{"formula": "CuSbS(201) surface", "sg": "Pnma", "xc": "r2SCAN+rVV10", "WF [eV]": 4.65}
{"formula": "Ag₂CuAsO₄", "sg": "P1", "case": "point defect Liᵢ", "xc": "a hydrogen-like model (on r2SCAN's band mass)", "remark": "a hydrogen-like estimate", "donor depth below Ec [eV]": 0.11, "trap depth of the deepest defect level, relative to the nearest band edge [eV]": 0.11}
{"formula": "Hf₇SiO₁₆", "sg": "P1", "xc": "r2SCAN, of the electrons alone, at long wavelengths", "index of refraction": 2.101, "birefringence": 0.069}
{"formula": "NiPtSi₂", "sg": "Pmc2₁", "xc": "r²SCAN", "total magnetic moment per atom [μ_B/atom]": 0.00}
{"formula": "Zn₂GeSe₄", "sg": "I4̄", "xc": "HSE", "total magnetic moment per atom [μ_B/atom]": 0.00}
{"formula": "Sr₂Ga₂O₅(010) surface", "sg": "Pbca", "xc": "r2SCAN+rVV10", "surface energy γ [J/m^2]": 1.43}
{"formula": "Cu₂GeTeS₂", "sg": "Imm2", "xc": "r²SCAN", "volume [Å3/atom]": 20.9}
{"formula": "Mn₃Co₄Ga", "sg": "I4/mmm", "xc": "r²SCAN", "bulk modulus [GPa]": 198}
{"formula": "Cu₄ZrS₄", "sg": "I4̄2m", "case": "point defect V(Cu)⁰", "xc": "r²SCAN", "change in total cell magnetization due to one vacancy [μ_B]": 0.00}
{"formula": "AuCu3-type YTl3", "sg": "Pm-3m", "case": "(111) surface", "xc": "r²SCAN", "WF [eV]": 3.78}
{"formula": "LiCaGaF₆", "sg": "P3̄1c", "xc": "r2SCAN+U, scaled to measurement", "Mn²⁺ emission energy (r2SCAN+U) [eV]": 2.38}
{"formula": "MoFe14Co", "sg": "Cmmm", "xc": "r²SCAN", "modulus of rigidity [GPa]": 74, "modulus of elasticity [GPa]": 195}